Calculated properties

We ran r²SCAN+rVV10 on Cr5B3(112) on Bi2O2S(110) and found that its minimum distance across the interface d_min is 1.67 angstrom and its interfacial dipole is 0.729 eV.

We ran r²SCAN+rVV10 on Zr2Ni(101) on PtS2(0001) and found that its minimum distance across the interface d_min is 2.12 angstrom and its interfacial dipole is -2.13 eV.

When Im-3m W(111) on P63/mmc WSe2(0001) is calculated with r²SCAN+rVV10, the minimum distance across the interface d_min is 2.57 angstrom and the interfacial dipole is -0.0109 eV.

When CaZn2P2(0001) on Si(111), fit 3 is calculated with r²SCAN+rVV10, the minimum distance across the interface d_min is 2.35 angstrom.

We ran r²SCAN+rVV10 on I4/mcm Ta5Ge3(110) on F-43m BN(110) and found that its minimum distance across the interface d_min is 1.92 angstrom and its interfacial dipole is -0.946 eV.

When P21/m Ta2Se3(10-1) on C2/m Zn2V2O7(110) is calculated with r²SCAN+rVV10, the minimum distance across the interface d_min is 2.17 angstrom and the interfacial dipole is -0.516 eV.

When Mg(10-10) on GdVO4(110) is calculated with r²SCAN+rVV10, the minimum distance across the interface d_min is 2.02 angstrom and the interfacial dipole is -0.988 eV.

When NiSi(011) on CaH2(100) is calculated with r²SCAN+rVV10, the minimum distance across the interface d_min is 1.58 angstrom and the interfacial dipole is 1.46 eV.

When YB2(11-20) on MgAl2O4(110) is calculated with r²SCAN+rVV10, the minimum distance across the interface d_min is 1.49 angstrom and the interfacial dipole is -0.275 eV.

We ran r²SCAN+rVV10 on rock-salt NbN(100) on ZnO(10-10) and found that its minimum distance across the interface d_min is 2.17 angstrom and its interfacial dipole is -1.11 eV.

When Pm-3m YZn(110) on Fm-3m BaO(100), fit 2 is calculated with r²SCAN+rVV10, the minimum distance across the interface d_min is 2.16 angstrom and the interfacial dipole is 2.92 eV.

We ran r²SCAN+rVV10 on Bi(0001) on SrMg2As2(0001) and found that its minimum distance across the interface d_min is 3.04 angstrom and its interfacial dipole is 0.0444 eV.

We ran r²SCAN+rVV10 on cubic TaN(100) on AgInTe2(001) and found that its minimum distance across the interface d_min is 2.79 angstrom and its interfacial dipole is -2.29 eV.

We ran r²SCAN+rVV10 on Pd2Si(0001) on Bi2Te3(0001) and found that its minimum distance across the interface d_min is 2.70 angstrom and its interfacial dipole is 0.263 eV.

When Nb2GaC(0001) on RbErS2(0001) is calculated with r²SCAN+rVV10, the minimum distance across the interface d_min is 3.71 angstrom and the interfacial dipole is 3.15 eV.

We ran r²SCAN+rVV10 on Zr5Te4(100) on ZnTe(110) and found that its minimum distance across the interface d_min is 2.91 angstrom and its interfacial dipole is -0.699 eV.

We ran r²SCAN+rVV10 on ScAl3N4(010) [wurtzite (11-20)] on trigonal SiO2(10-10) and found that its minimum distance across the interface d_min is 1.69 angstrom.

When Ta5B6(010) on Hf2Si(001) is calculated with r²SCAN+rVV10, the minimum distance across the interface d_min is 2.33 angstrom.

We ran r²SCAN+rVV10 on ThNi2(0001) on Sr3P2O8(0001) and found that its minimum distance across the interface d_min is 2.06 angstrom and its interfacial dipole is 2.58 eV.

When PdCoO2(01-12) on CdTe(100) is calculated with r²SCAN+rVV10, the minimum distance across the interface d_min is 2.24 angstrom and the interfacial dipole is -0.359 eV.

We ran r²SCAN+rVV10 on Pm-3n W(110) on P42/nmc HfO2(100), fit 3 and found that its minimum distance across the interface d_min is 2.05 angstrom and its interfacial dipole is 0.864 eV.

When TbZn(111) on Cs2PtC2(10-10) is calculated with r²SCAN+rVV10, the minimum distance across the interface d_min is 2.51 angstrom and the interfacial dipole is 2.29 eV.

We ran r²SCAN+rVV10 on Pm-3m Sr3SnO(100) on Pnma LaAsTe(001) and found that its minimum distance across the interface d_min is 2.50 angstrom and its interfacial dipole is -0.651 eV.

We ran r²SCAN+rVV10 on Al(111) on InOF(100) and found that its minimum distance across the interface d_min is 1.75 angstrom and its interfacial dipole is -1.61 eV.

When SrMg(110) on SnS(100) is calculated with r²SCAN+rVV10, the minimum distance across the interface d_min is 2.51 angstrom and the interfacial dipole is -0.831 eV.

We ran r²SCAN+rVV10 on NbRh3(100) on ZrSe2(0001) and found that its minimum distance across the interface d_min is 2.39 angstrom and its interfacial dipole is -0.352 eV.

We ran r²SCAN+rVV10 on Co2Si(100) on Y3GaO6(110) and found that its minimum distance across the interface d_min is 1.84 angstrom and its interfacial dipole is 1.53 eV.

When Re(0001) on BaCu2Se2(001) is calculated with r²SCAN+rVV10, the minimum distance across the interface d_min is 2.53 angstrom and the interfacial dipole is 0.153 eV.

When Pm-3m CoAl(110) on P63/mmc K3P(10-10) is calculated with r²SCAN+rVV10, the minimum distance across the interface d_min is 2.95 angstrom and the interfacial dipole is 2.95 eV.

When Cu2GeTe3(010) on Y3Al5O12(110) is calculated with r²SCAN+rVV10, the minimum distance across the interface d_min is 1.95 angstrom.

When InP(100) on GaAs(100), fit 2 is calculated with r²SCAN+rVV10, the minimum distance across the interface d_min is 2.37 angstrom.

When TaIr3(100) on Gd3NbO7(010) is calculated with r²SCAN+rVV10, the minimum distance across the interface d_min is 1.81 angstrom and the interfacial dipole is 0.385 eV.